DFT results

## orthorhombic Pca2₁ HfO2, (111) film, biaxial strain ε = -1%, uniform switching, oxygen passing through the cation planes via the Pbcm structure
r2SCAN+rVV10 results
remark: not checked against measurements
transition-state energy for polarization switching, relative to the initial polar state: 162.6 meV per formula unit
c-axis spontaneous polarization, half the polarization change on switching: 67.1 μC cm⁻²
Ps (⊥ film plane): 39.6 μC cm⁻²

## polar orthorhombic (Pca21) HfO2 with Mo on 12.5% of the cation sites and compensating vacancies on 6.25% of the cation sites, stress-free, one quasi-random Hf26Mo4O64 cell, uniform polarization reversal with the polar and spacer layers swapping roles
LDA results
remark: not checked against measurements
transition-state energy for polarization switching, relative to the initial polar state: 80.5 meV per formula unit
energy of the polarization-reversed state with respect to the starting state, for a fixed dopant arrangement: 5.3 meV per formula unit
c-axis spontaneous polarization, half the polarization change on switching: 52.4 μC cm⁻²

## polar orthorhombic (Pca21) ZrO2 with Gd on 6.25% of the cation sites, Si on 3.12% of the cation sites and compensating vacancies on 1.56% of the O sites, stress-free, one quasi-random Zr29Gd2SiO63 cell, uniform polarization reversal through the tetragonal structure
PBEsol results
remark: not checked against measurements
transition-state energy for polarization switching, relative to the initial polar state: 33.8 meV per formula unit
energy of the polarization-reversed state with respect to the starting state, for a fixed dopant arrangement: 30.2 meV per formula unit
c-axis spontaneous polarization, half the polarization change on switching: 43.0 μC cm⁻²

## Hf0.5Zr0.5O2 (polar orthorhombic Pca2₁) doped with Pb on 6.25% of the cation sublattice and charge-balanced by vacancies on 3.12% of O sites, zero stress, single Hf15Zr15Pb2O62 SQS cell, homogeneous polarization switching with polar and spacer layers interchanged
r²SCAN results
remark: not checked against measurements
transition-state energy for polarization switching, relative to the initial polar state: 66.6 meV per formula unit
energy of the polarization-reversed state with respect to the starting state, for a fixed dopant arrangement: 53.1 meV per formula unit
c-axis spontaneous polarization, half the polarization change on switching: 42.1 μC cm⁻²

## Al,Y-codoped polar orthorhombic (Pca2_1) Hf0.5Zr0.5O2 with Al on 3.12% and Y on 3.12% of the cation sites and compensating vacancies on 1.56% of the O sites, zero stress, single Hf15Zr15AlYO63 SQS cell, homogeneous polarization switching with polar and spacer layers interchanged
PBEsol results
remark: not checked against measurements; another path to the same state is lower
transition-state energy for polarization switching, relative to the initial polar state: 87.1 meV per formula unit

## wurtzite ZnO, (0001) film at -3% biaxial strain, uniform polarization reversal through the layered hexagonal structure
r2SCAN+rVV10 results
remark: not checked against measurements
transition-state energy for polarization switching, relative to the initial polar state: 469.0 meV per formula unit

## wurtzite ZnO with 50% Mg on the cation sublattice, film orientation (0001), biaxial strain +1%, one Zn24Mg24O48 SQS, switching path: uniform, via layered hexagonal
LDA results
remark: not checked against measurements
transition-state energy for polarization switching, relative to the initial polar state: 120.8 meV per formula unit
energy of the polarization-reversed state with respect to the starting state, for a fixed dopant arrangement: 0.0 meV per formula unit

## ZrO2 (polar orthorhombic Pca2₁) doped with La on 6.25% of the cation sublattice and charge-balanced by vacancies on 1.56% of O sites, 0 GPa, one Zr30La2O63 quasirandom supercell, spatially uniform +P to −P switching, cross-plane oxygen motion through Pbcm
r²SCAN results
remark: not checked against measurements
transition-state energy for polarization switching, relative to the initial polar state: 134.5 meV per formula unit
energy of the polarization-reversed state with respect to the starting state, for a fixed dopant arrangement: 5.5 meV per formula unit
c-axis spontaneous polarization, half the polarization change on switching: 66.8 μC cm⁻²

## O-deficient orthorhombic Pca2_1 HfO2 with uncompensated vacancies on 4.69% of the O sites, zero stress, Hf32O61 supercell, homogeneous switching via Pbcm with O atoms crossing the cation planes
r²SCAN results
remark: not checked against measurements
transition-state energy for polarization switching, relative to the initial polar state: 149.8 meV per formula unit
energy of the polarization-reversed state with respect to the starting state, for a fixed dopant arrangement: 0.1 meV per formula unit
c-axis spontaneous polarization, half the polarization change on switching: 67.6 μC cm⁻²

## ZrO2 in the polar orthorhombic Pca2_1 structure doped with Sn at 3.12% of cation sites and containing uncompensated O vacancies at 3.12% of O sites, 0 GPa, one Zr31SnO62 quasirandom supercell, spatially uniform +P to −P switching, cross-plane oxygen motion through Pbcm
r2SCAN+rVV10 results
remark: not checked against measurements
transition-state energy for polarization switching, relative to the initial polar state: 116.9 meV per formula unit
energy of the polarization-reversed state with respect to the starting state, for a fixed dopant arrangement: 12.6 meV per formula unit
c-axis spontaneous polarization, half the polarization change on switching: 66.0 μC cm⁻²

## polar o-Hf0.5Zr0.5O2 with 3.12% of the cations replaced by Ti, 0 GPa, one Zr16Hf15TiO64 quasirandom supercell, spatially uniform +P to −P switching, cross-plane oxygen motion through Pbcm
HSE06 on r2SCAN+rVV10 geometries results
remark: not checked against measurements
transition-state energy for polarization switching, relative to the initial polar state: 172.6 meV per formula unit

## wurtzite Ga0.75Sc0.25N with 50% Al on the cation sublattice, zero stress, one Al24Sc12Ga12N48 SQS supercell, coherent switching path through the planar layered-hexagonal structure
PBEsol results
remark: not checked against measurements
transition-state energy for polarization switching, relative to the initial polar state: 140.3 meV per formula unit
energy of the polarization-reversed state with respect to the starting state, for a fixed dopant arrangement: 2.3 meV per formula unit

## polar orthorhombic (Pca21) HfO2 with In on 12.5% of the cation sites and Nb on 12.5% of the cation sites, zero stress, single Hf24In4Nb4O64 SQS cell, homogeneous polarization switching with polar and spacer layers interchanged
PBEsol results
remark: not checked against measurements
transition-state energy for polarization switching, relative to the initial polar state: 55.3 meV per formula unit
energy of the polarization-reversed state with respect to the starting state, for a fixed dopant arrangement: 0.7 meV per formula unit
c-axis spontaneous polarization, half the polarization change on switching: 53.8 μC cm⁻²

## Y-doped polar orthorhombic (Pca2_1) Hf0.5Zr0.5O2 with Y on 6.25% of cation sites, compensating vacancies on 1.56% and uncompensated vacancies on 1.56% of the O sites, zero stress, single Hf15Zr15Y2O62 SQS cell, homogeneous polarization switching with polar and spacer layers interchanged
r2SCAN+rVV10 results
remark: not checked against measurements; an electronic state is unsure
transition-state energy for polarization switching, relative to the initial polar state: 43.5 meV per formula unit
energy of the polarization-reversed state with respect to the starting state, for a fixed dopant arrangement: 16.1 meV per formula unit
c-axis spontaneous polarization, half the polarization change on switching: 45.2 μC cm⁻²

## polar orthorhombic (Pca21) HfO2 with Zr on 50% of the cation sites, with the dopants filling adjacent cation planes in turn, normal to the polar phase's c axis, stress-free, Hf16Zr16O64 cell, uniform polarization reversal through the tetragonal structure
r2SCAN+rVV10 results
remark: not checked against measurements
transition-state energy for polarization switching, relative to the initial polar state: 61.3 meV per formula unit
energy of the polarization-reversed state with respect to the starting state, for a fixed dopant arrangement: 0.0 meV per formula unit
c-axis spontaneous polarization, half the polarization change on switching: 53.7 μC cm⁻²

## Nb- and N-doped o-Hf0.5Zr0.5O2 (Pca2₁), Nb on 12.5% of cation sites and N on 6.25% of anion sites, fully relaxed, one Hf14Zr14Nb4O60N4 SQS, uniform switching through the tetragonal P4_2/nmc structure
PBEsol results
remark: not checked against measurements; the tetragonal structure is distorted
transition-state energy for polarization switching, relative to the initial polar state: 58.0 meV per formula unit
energy of the polarization-reversed state with respect to the starting state, for a fixed dopant arrangement: -2.2 meV per formula unit
c-axis spontaneous polarization, half the polarization change on switching: 55.3 μC cm⁻²